a 5-layer stack of WSe2 in AbA CaC BcB CbC BcB stacking, sites lettered from the bottom, anions in capitals by HSE06 on r²SCAN+rVV10 geometries (remark: not checked against measurements) => ⟨φ⟩_2 − ⟨φ⟩_1 (layer averages of the electrostatic potential at the atoms, numbered from the lowest layer) 51.8 mV, ⟨φ⟩_3 − ⟨φ⟩_2 (layer averages of the electrostatic potential at the atoms, numbered from the lowest layer) 45.4 mV, ⟨φ⟩_4 − ⟨φ⟩_3 (layer averages of the electrostatic potential at the atoms, numbered from the lowest layer) 0.2 mV, ⟨φ⟩_5 − ⟨φ⟩_4 (layer averages of the electrostatic potential at the atoms, numbered from the lowest layer) -7.5 mV
5-layer stack of WS2 in AbA CaC BcB CbC BaB stacking, stacking sequence read from the bottom up, capital letters denote anions by LDA (remark: not checked against measurements) => ⟨φ⟩_2 − ⟨φ⟩_1 (layer averages of the electrostatic potential at the atoms, numbered from the lowest layer) 90.8 mV, ⟨φ⟩_3 − ⟨φ⟩_2 (layer averages of the electrostatic potential at the atoms, numbered from the lowest layer) 77.7 mV, ⟨φ⟩_4 − ⟨φ⟩_3 (layer averages of the electrostatic potential at the atoms, numbered from the lowest layer) 0.0 mV, ⟨φ⟩_5 − ⟨φ⟩_4 (layer averages of the electrostatic potential at the atoms, numbered from the lowest layer) -90.0 mV
a 4-layer stack of MoS2 in AbA CaC AcA CbC stacking, sites lettered from the bottom, anions in capitals by rev-vdW-DF2 with spin-orbit coupling (remark: not checked against measurements) => ⟨φ⟩_2 − ⟨φ⟩_1 (layer averages of the electrostatic potential at the atoms, numbered from the lowest layer) 69.8 mV, ⟨φ⟩_3 − ⟨φ⟩_2 (layer averages of the electrostatic potential at the atoms, numbered from the lowest layer) 0.0 mV, ⟨φ⟩_4 − ⟨φ⟩_3 (layer averages of the electrostatic potential at the atoms, numbered from the lowest layer) -69.8 mV
4-layer stack of BN in Ab Ca Ab Bc stacking, stacking sequence read from the bottom up, capital letters denote anions by rev-vdW-DF2 (remark: not checked against measurements) => ⟨φ⟩_2 − ⟨φ⟩_1 (layer averages of the electrostatic potential at the atoms, numbered from the lowest layer) -103.1 mV, ⟨φ⟩_3 − ⟨φ⟩_2 (layer averages of the electrostatic potential at the atoms, numbered from the lowest layer) 136.3 mV, ⟨φ⟩_4 − ⟨φ⟩_3 (layer averages of the electrostatic potential at the atoms, numbered from the lowest layer) 108.1 mV